Computed values

NaInPO4F in C2/c by r2SCAN meta-GGA -> formation energy -2.45 eV/atom
NpFr4F10 in I4/m by r2SCAN meta-GGA -> formation energy -3.08 eV/atom
NpP2S6 in P42/m by r2SCAN+rVV10 -> formation energy -0.82 eV/atom
GaTiSb in P4/nmm by r2SCAN meta-GGA -> formation energy -0.34 eV/atom
Li2N8H24Te2 in P-1 by r2SCAN+rVV10 -> formation energy -0.45 eV/atom
LiNiPa2S5 in Cmc21 by r2SCAN meta-GGA -> formation energy -1.58 eV/atom
AcB2O4Br in P-1 by r2SCAN meta-GGA -> formation energy -2.92 eV/atom
CsCuCmS3 in Cmcm by r2SCAN+rVV10 -> formation energy -1.46 eV/atom
Pd4MgLi2Si in R-3m by r2SCAN meta-GGA -> formation energy -0.66 eV/atom
AlVHf in Amm2 by r2SCAN meta-GGA -> formation energy -0.32 eV/atom
FePd4Au3 in P4/mmm by r2SCAN meta-GGA -> formation energy -0.14 eV/atom
CrTa2SeS5 in Cm by r2SCAN+rVV10 -> formation energy -1.02 eV/atom
ULa4N5 in I4 by r2SCAN meta-GGA -> formation energy -1.58 eV/atom
Tl2BaCaI6 in R3 by r2SCAN+rVV10 -> formation energy -1.41 eV/atom
Sr2TlLiBr6 in R3 by r2SCAN+rVV10 -> formation energy -1.93 eV/atom
InCu5Sr in I-4m2 by r2SCAN meta-GGA -> formation energy -0.03 eV/atom
AmSiF7 in P21 by r2SCAN meta-GGA -> formation energy -3.68 eV/atom
La2PdSn2 in C2/m by r2SCAN meta-GGA -> formation energy -0.94 eV/atom
GaPdY2 in Amm2 by r2SCAN meta-GGA -> formation energy -0.80 eV/atom
Mo3V3Si2 in Pmm2 by r2SCAN meta-GGA -> formation energy -0.48 eV/atom
Au2IrLa5N in Cmc21 by r2SCAN meta-GGA -> formation energy -0.95 eV/atom
Mg2Er Laves phase by r2SCAN meta-GGA -> formation energy -0.08 eV/atom
Fe4Nb3Ge4 in Immm by r2SCAN meta-GGA -> formation energy -0.19 eV/atom
AgCe3Li4Se8 in R-3m by r2SCAN meta-GGA -> formation energy -1.57 eV/atom